Calculated properties

## Mo(110) with a (2×1) array of threefold-coordinated O adatoms at a coverage of 0.5 ML, reaction Ru(EtCp)2 → C14H17Ru* + H* (by C-H scission, on the surface's metal atoms; Ru(EtCp)2 = bis(ethylcyclopentadienyl)ruthenium) at a full inhibitor layer of aniline (bound by aniline → C6H6N* + ½ H2; 3.9 per nm²), less one molecule per cell,, slab cell with a surface area of 1.82 nm²
r²SCAN+rVV10 results
remark: not checked against measurements
transition-state energy (relative to the separated reactants): 0.72 eV
activation barrier (from the adsorbed state): 1.53 eV
shift of the transition-state energy by the inhibitor (inhibited less uninhibited surface, each at its best site): 1.15 eV
reaction energy (from the separated reactants to the adsorbed products): -0.10 eV

## bare W(110), reaction WF6 → WF5* + F* at a full inhibitor layer of butanethiol (bound by BuSH → C4H9S* + ½ H2; 6.1 per nm²), 1.48 nm² cell
optB88-vdW//r²SCAN+rVV10 results
remark: not checked against measurements; its electronic state is in doubt; the inhibitors move aside, over an unknown barrier; the top may be a constrained point on the way into the layer
transition-state energy (relative to the separated reactants): 2.25 eV
shift of the transition-state energy by the inhibitor (inhibited less uninhibited surface, each at its best site): 3.90 eV

## pristine Ru(0001), reaction [C4H7O]* + MoO2Cl2 → Cl* + [C4H7O]MoO2Cl* at a full inhibitor layer of butanal (bound by butanal → C4H7O* + ½ H2; 3.8 per nm²), slab cell with a surface area of 1.57 nm²
rev-vdW-DF2//r²SCAN+rVV10 results
remark: not checked against measurements; from a constrained structure, not a true saddle
transition-state energy (relative to the separated reactants): -1.49 eV

## amorphous HfO2 with 6.7×10¹⁴ OH/cm², reaction O-H* + HfCl4 → O-HfCl3* + HCl at a full inhibitor layer of hexafluoroacetylacetone (enol) (bound by Hhfac + OH* → C5HO2F6* + H2O; 2.5 per nm²), less one molecule per cell,, slab cell with a surface area of 1.19 nm²
ωB97M-V//r²SCAN+rVV10 results
remark: not checked against measurements; one patch of a glass that a learned potential made; the reference layer relaxed to a lower form
transition-state energy (relative to the separated reactants): -0.99 eV
activation barrier (from the adsorbed state): 0.81 eV
shift of the transition-state energy by the inhibitor (inhibited less uninhibited surface, each at its best site): 0.62 eV
reaction energy (from the separated reactants to the adsorbed products): -1.19 eV
reaction energy (from the separated reactants to the separated products): -0.59 eV

## amorphous SiO2 with 4.1×10¹⁴ OH/cm², reaction O-H* + HfCp(NMe2)3 → O-Hf(C5H5)(NMe2)2* + HNMe2 (HfCp(NMe2)3 = (cyclopentadienyl)tris(dimethylamido)hafnium) at a full inhibitor layer of CF3COOH (bound by CF3COOH + OH* → C2O2F3* + H2O; 3.4 per nm²), less one molecule per cell,, slab cell with a surface area of 1.45 nm²
r²SCAN+rVV10 results
remark: not checked against measurements; one patch of a glass that a learned potential made; the slab has a lower form
transition-state energy (relative to the separated reactants): -0.83 eV
shift of the transition-state energy by the inhibitor (inhibited less uninhibited surface, each at its best site): 0.76 eV
reaction energy (from the separated reactants to the adsorbed products): -1.28 eV
reaction energy (from the separated reactants to the separated products): -0.98 eV

## bare TiN(100), reaction [C2H5S]* + Mo(CO)6 → [C2H5S]Mo(CO)5* + CO at a full inhibitor layer of diethyl sulfide (bound by Et2S → C2H5S* + C2H5*; 2.2 per nm²), less one molecule per cell,, 1.78 nm² cell
rev-vdW-DF2//r²SCAN+rVV10 results
remark: not checked against measurements; an unconfirmed saddle
transition-state energy (relative to the separated reactants): 0.22 eV
activation barrier (from the adsorbed state): 1.00 eV

## pristine Cu(111), reaction HfCp(NMe2)3 → Hf(C5H5)(NMe2)2* + NMe2* (HfCp(NMe2)3 = (cyclopentadienyl)tris(dimethylamido)hafnium) at a full inhibitor layer of octylphosphonic acid (bound by OctPO3H2 → PC8H18O3* + ½ H2; 5.4 per nm²), slab cell with a surface area of 1.48 nm²
optB88-vdW//r²SCAN+rVV10 results
remark: not checked against measurements; a structure isn't fully relaxed; a surface atom is drawn up, over an unknown barrier; from a constrained structure, not a true saddle; its electronic state is in doubt
transition-state energy (relative to the separated reactants): 3.17 eV
activation barrier (from the adsorbed state): 3.95 eV
shift of the transition-state energy by the inhibitor (inhibited less uninhibited surface, each at its best site): 3.57 eV

## wz-CoO(0001) with 5.7 bridging OH nm⁻², as a model of the native oxide on cobalt, reaction Ru(tmm)(CO)3 → C7H5O3Ru* + H* (by C-H scission, and then H2O leaves to the gas; Ru(tmm)(CO)3 = tricarbonyl(trimethylenemethane)ruthenium) at a full inhibitor layer of 3-hexyne (bound by hexyne + H* → C6H11*; 2.8 per nm²), slab cell with a surface area of 1.40 nm²
HSE06-D3(BJ)//r²SCAN+rVV10 results
remark: not checked against measurements; an unconfirmed saddle
transition-state energy (relative to the separated reactants): 2.52 eV
activation barrier (from the adsorbed state): 2.89 eV
shift of the transition-state energy by the inhibitor (inhibited less uninhibited surface, each at its best site): 2.26 eV

## amorphous WO3, OH coverage 4.1 nm⁻² (native WOx model), reaction MoCl5 → MoCl4* + Cl* at a full inhibitor layer of acetic acid (bound by AcOH + OH* → C2H3O2* + H2O; 3.4 per nm²), less one molecule per cell,, slab cell with a surface area of 1.46 nm²
rev-vdW-DF2//r²SCAN+rVV10 results
remark: not checked against measurements; a higher saddle may lie on the way; an unconfirmed saddle; one patch of a glass that a learned potential made
transition-state energy (relative to the separated reactants): -0.43 eV
activation barrier (from the adsorbed state): 0.51 eV
shift of the transition-state energy by the inhibitor (inhibited less uninhibited surface, each at its best site): 0.12 eV